Simulation summary

The reaction Zr* + 4 F* + H2O(g) → Zr vacancy + ZrF3(OH)(g) + HF(g) at a top Zr atom (originally bonded to 6 F) on (100) surface of β-ZrF4 (surface area of 1.54 nm² per cell) was studied in HSE06-D3(BJ)//r2SCAN+rVV10 (remark: r2SCAN+rVV10 missed its lab check on which materials etch), where its overall energy of reaction per atom etched equals 3.58 eV.
The etch reaction InF3(s) + 2 CH3CN(g) → InF3(CH3CN)2(g) of InF3(s) [R-3c] was studied in RPBE//r2SCAN+rVV10 (remark: only r2SCAN+rVV10 has a lab check's verdict), where its overall energy of reaction per atom etched equals 0.78 eV.
The reaction Sc* + 3 F* + 2 Htfac(g) → Sc vacancy + ScF(tfac)2(g) + 2 HF(g) (tfac = trifluoroacetylacetonate) at a top Sc atom (originally bonded to 5 F) on 5-fold site on the ScF3(100) surface (surface area of 1.62 nm² per cell) was studied in HSE06-D3(BJ)//r2SCAN+rVV10 (remark: r2SCAN+rVV10 missed its lab check on which materials etch; includes a rearrangement of the surface; the vacancy's form may be peculiar to r2SCAN+rVV10), where its overall energy of reaction per atom etched equals 4.59 eV.
The reaction Ga* + 3 F* + TMEDA(g) → GaF3(TMEDA)(g) (TMEDA = tetramethylethylenediamine) at the added Ga atom (originally bonded to 6 F) on GaF3(01-12) with a single extra GaF3 formula unit (surface area of 2.01 nm² per cell) was studied in ωB97M-V//r2SCAN+rVV10 (remark: not checked against measurements), where its overall energy of reaction per atom etched equals 0.54 eV.
The etch reaction ZnF2(s) + PEt3(g) → ZnF2(PEt3)(g) of ZnF2(s) [P42/mnm] was studied in HSE06-D3(BJ)//r2SCAN+rVV10 (remark: only r2SCAN+rVV10 has a lab check's verdict), where its overall energy of reaction per atom etched equals 1.35 eV.
The etch reaction BaF2(s) + 2 C2H6(g) → Ba(C2H5)2(g) + 2 HF(g) of BaF2(s) [Fm-3m] was studied in HSE06-D3(BJ)//r2SCAN+rVV10 (remark: only r2SCAN+rVV10 has a lab check's verdict), where its overall energy of reaction per atom etched equals 9.69 eV.
Within RPBE//r2SCAN+rVV10, the reaction Zr* + 4 F* + Hacac(g) → Zr vacancy + ZrF3(acac)(g) + HF(g) at a top Zr atom (originally bonded to 6 F; already out on the surface, 6.4 Å from its lattice site) on fluorinated monoclinic ZrO2(-111), with 18.0 F per nm² (in a rebuilt form of the surface, 1.33 nm² cell) (remark: r2SCAN+rVV10 missed its lab check on which materials etch; the surface has many rebuilt forms, and lower ones may exist; the surface is metastable, as it has a lower form) is found to have an overall energy of reaction per atom etched of 1.01 eV.
Within rev-vdW-DF2//r2SCAN+rVV10, the reaction Hf* + 4 F* + H2(g) → Hf vacancy + HfHF3(g) + HF(g) at a top Hf atom (originally bonded to 6 F) on (-111) HfF4 surface (surface area of 1.78 nm² per cell) (remark: r2SCAN+rVV10 missed its lab check on which materials etch) is found to have an overall energy of reaction per atom etched of 4.43 eV.
The reaction Mo* + 2 CO(g) → Mo(CO)2(g) at the added Mo atom (originally bonded to 4 Mo) on Mo(110) with a single adatom (surface area of 1.75 nm² per cell) was studied in rev-vdW-DF2//r2SCAN+rVV10 (remark: not checked against measurements), where its overall energy of reaction per atom etched equals 2.36 eV.
The reaction Sr* + 2 F* + 2 CH3OH(g) → Sr vacancy + Sr(OCH3)2(g) + 2 HF(g) at a top Sr atom (originally bonded to 7 F) on (111) SrF2 surface (surface area of 1.29 nm² per cell) was studied in HSE06-D3(BJ)//r2SCAN+rVV10 (remark: r2SCAN+rVV10 missed its lab check on which materials etch), where its overall energy of reaction per atom etched equals 8.01 eV.
Within RPBE//r2SCAN+rVV10, the etch reaction CoO(s) + 2 HCl(g) + NH3(g) → CoCl2(NH3)(g) + H2O(g) of CoO(s) [Fm-3m] (remark: only r2SCAN+rVV10 has a lab check's verdict) is found to have an overall energy of reaction per atom etched of -1.38 eV.
The reaction Al* + 3 F* + 3 CH3COOH(g) → Al vacancy + Al(CH3COO)3(g) + 3 HF(g) at a top Al atom (originally bonded to 5 F) on five-coordinate site of α-AlF3(01-12) (surface area of 1.92 nm² per cell) was studied in ωB97M-V//r2SCAN+rVV10 (remark: r2SCAN+rVV10 missed its lab check on which materials etch), where its overall energy of reaction per atom etched equals 5.04 eV.
The reaction Li* + F* + 2 PEt3(g) → Li vacancy + LiF(PEt3)2(g) at a top Li atom (originally bonded to 5 F) on LiF(100) (1.18 nm² cell) was studied in ωB97M-V//r2SCAN+rVV10 (remark: not checked against measurements), where its overall energy of reaction per atom etched equals 2.66 eV.
The reaction Sn* + 4 F* + H(Me2amd)(g) → Sn vacancy + SnF3(Me2amd)(g) + HF(g) (Me2amd = N,N'-dimethylacetamidinate) at a top Sn atom (originally bonded to 5 O and 1 F) on fluorinated rutile SnO2(110), with 9.3 F per nm² (1.29 nm² cell) was studied in ωB97M-V//r2SCAN+rVV10 (remark: r2SCAN+rVV10 missed its lab check on which materials etch; sensitive to the slab's thickness), where its overall energy of reaction per atom etched equals 5.34 eV.
The etch reaction 1/2 Ga2O3(s) + 3 HCl(g) + 2 THF(g) → GaCl3(THF)2(g) + 1.5 H2O(g) of Ga2O3(s) [C2/m] was studied in RPBE//r2SCAN+rVV10 (remark: only r2SCAN+rVV10 has a lab check's verdict), where its overall energy of reaction per atom etched equals -1.58 eV.
The etch reaction YF3(s) + 3 HCOOH(g) → Y(HCOO)3(g) + 3 HF(g) of YF3(s) [Pnma] was studied in ωB97M-V//r2SCAN+rVV10 (remark: only r2SCAN+rVV10 has a lab check's verdict), where its overall energy of reaction per atom etched equals 4.14 eV.
The reaction Mn* + 2 Cl* + 2 Hacnac(g) → Mn vacancy + Mn(acnac)2(g) + 2 HCl(g) (acnac = 4-iminopent-2-en-2-olate) at a top Mn atom (originally bonded to 5 Cl) on (10-14) MnCl2 surface (surface area of 1.58 nm² per cell) was studied in ωB97M-V//r2SCAN+rVV10 (remark: r2SCAN+rVV10 missed its lab check on which materials etch; a structure isn't fully relaxed; another spin state is close in energy), where its overall energy of reaction per atom etched equals 3.97 eV.
Within RPBE//r2SCAN+rVV10, the reaction Sn* + 4 F* + 3 CH3OH(g) → Sn vacancy + SnF(OCH3)3(g) + 3 HF(g) at a top Sn atom (originally bonded to 6 F) on (001) SnF4 surface (surface area of 1.65 nm² per cell) (remark: r2SCAN+rVV10 missed its lab check on which materials etch) is found to have an overall energy of reaction per atom etched of 2.45 eV.
Within HSE06-D3(BJ)//r2SCAN+rVV10, the reaction Ca* + 2 F* + HCOOH(g) → Ca vacancy + CaF(HCOO)(g) + HF(g) at a top Ca atom (originally bonded to 7 F) on CaF2(111) (1.52 nm² cell) (remark: r2SCAN+rVV10 missed its lab check on which materials etch) is found to have an overall energy of reaction per atom etched of 6.00 eV.
Within RPBE//r2SCAN+rVV10, the reaction In* + 3 F* + 2 NMe3(g) → In vacancy + InF3(NMe3)2(g) at a top In atom (originally bonded to 3 O and 3 F) on fluorinated (111) facet of bixbyite In2O3 carrying 3.4 F per square nanometre (surface area of 1.78 nm² per cell) (remark: not checked against measurements) is found to have an overall energy of reaction per atom etched of 1.98 eV.
The reaction Mg* + 2 Cl* + 2 CH3COOH(g) → Mg vacancy + Mg(CH3COO)2(g) + 2 HCl(g) at a top Mg atom (originally bonded to 5 Cl) on MgCl2(10-14) (1.56 nm² cell) was studied in RPBE//r2SCAN+rVV10 (remark: r2SCAN+rVV10 missed its lab check on which materials etch), where its overall energy of reaction per atom etched equals 1.68 eV.
The reaction Co* + 2 Cl* + 2 PEt3(g) → CoCl2(PEt3)2(g) at the added Co atom (originally bonded to 4 Cl) on CoCl2(10-14) with a single extra CoCl2 formula unit (surface area of 1.49 nm² per cell) was studied in HSE06-D3(BJ)//r2SCAN+rVV10 (remark: not checked against measurements; another spin state is close in energy), where its overall energy of reaction per atom etched equals -1.63 eV.
Within HSE06-D3(BJ)//r2SCAN+rVV10, the reaction Ag* + Cl* + CH3OH(g) → Ag vacancy + Ag(OCH3)(g) + HCl(g) at a top Ag atom (originally bonded to 4 Cl) on AgCl(100) (1.81 nm² cell) (remark: r2SCAN+rVV10 missed its lab check on which materials etch; the whole slab distorted, so it may not be the real surface) is found to have an overall energy of reaction per atom etched of 4.55 eV.
The reaction Zr* + 4 F* + 3 Si(CH3)3(OCH3)(g) → ZrF(OCH3)3(g) + 3 SiF(CH3)3(g) at the added Zr atom (originally bonded to 6 F) on β-ZrF4(100) with one extra ZrF4 unit (surface area of 1.54 nm² per cell) was studied in RPBE//r2SCAN+rVV10 (remark: r2SCAN+rVV10 missed its lab check on which materials etch), where its overall energy of reaction per atom etched equals -0.56 eV.